Ti6PtBi [Pm-3] | r²SCAN | volume per atom: 17 Å^3/atom